r²SCAN gives CuZnBS3 (C2221) a ΔE<sub>f</sub> of -0.59 eV per atom.
r²SCAN predicts that tetragonal Au2 O4 Sr1 (I4<sub>1</sub>/a, no. 88) has a ΔE<sub>f</sub> of -1.25 eV per atom.
r²SCAN+rVV10 predicts that CrPS4 (C2/m) has a ΔE<sub>f</sub> of -0.62 eV per atom.
r²SCAN+rVV10 predicts that trigonal Br6 Mg2 Zr1 (P3m1, no. 156) has a ΔE<sub>f</sub> of -1.62 eV per atom.
r²SCAN+D4 predicts that TaI4Br (I4) has a ΔE<sub>f</sub> of -0.60 eV per atom.
HSE06 predicts that cubic Au1 Ba2 Bi1 (Fm-3m, no. 225) has a ΔE<sub>f</sub> of -0.97 eV per atom.
Measurements on CaTeO3 (phase not stated) find a formation enthalpy of -1123 kJ/mol. GGA-PBE predicts that CaTeO3 (P63mc) has a ΔE<sub>f</sub> of -1.91 eV per atom.
r²SCAN predicts that monoclinic Rh1 Sc3 Si3 (C2/m, no. 12) has a ΔE<sub>f</sub> of -0.99 eV per atom.
r²SCAN predicts that rhombohedral O12 Sb4 Tl3 (R-3, no. 148) has a ΔE<sub>f</sub> of -1.36 eV per atom.
r²SCAN+U gives LiCoPO4 (Pnma) a ΔE<sub>f</sub> of -2.28 eV per atom.
r²SCAN predicts that hexagonal S1 Se1 U1 (P-62m, no. 189) has a ΔE<sub>f</sub> of -1.70 eV per atom.
r²SCAN+rVV10 predicts that tetragonal Cd1 In1 Lu1 Zr5 (P4/mmm, no. 123) has a ΔE<sub>f</sub> of -0.18 eV per atom.
r²SCAN+rVV10 gives monoclinic Co1 Fe2 Ni1 Se8 (P2/m, no. 10) a ΔE<sub>f</sub> of -0.32 eV per atom.
r²SCAN+rVV10 predicts that RbTlAu2Br6 (P21/m) has a ΔE<sub>f</sub> of -0.73 eV per atom.
r²SCAN+D4 predicts that triclinic Cl1 H3 O2 P1 (P1, no. 1) has a ΔE<sub>f</sub> of -1.04 eV per atom.
r²SCAN gives orthorhombic Cd2 Eu1 Pt1 (Cmcm, no. 63) a ΔE<sub>f</sub> of -0.66 eV per atom.
r²SCAN+rVV10 predicts that CsAgSi2Te4 (P2/m) has a ΔE<sub>f</sub> of -0.31 eV per atom.
r²SCAN+rVV10 gives orthorhombic Au1 Cs1 Se2 Te1 Ti1 (Cmcm, no. 63) a ΔE<sub>f</sub> of -0.90 eV per atom.
r²SCAN+rVV10 predicts that monoclinic Ni1 Se7 Ta2 (C2/m, no. 12) has a ΔE<sub>f</sub> of -0.70 eV per atom.
r²SCAN+rVV10 gives hexagonal As3 Cd2 Tl1 Zn2 (P6<sub>3</sub>/mmc, no. 194) a ΔE<sub>f</sub> of -0.15 eV per atom.
r²SCAN+U gives monoclinic Na2 Ni3 O6 (C2/m, no. 12) a ΔE<sub>f</sub> of -1.23 eV per atom.
r²SCAN+U+rVV10 predicts that orthorhombic Mn1 Nd1 O3 (Pnma, no. 62) has a ΔE<sub>f</sub> of -2.99 eV per atom.
r²SCAN+rVV10 predicts that monoclinic B2 S2 Se1 (P2<sub>1</sub>/m, no. 11) has a ΔE<sub>f</sub> of -0.35 eV per atom.
r²SCAN+U gives rhombohedral Co1 La2 O6 Zn1 (R-3, no. 148) a ΔE<sub>f</sub> of -2.59 eV per atom.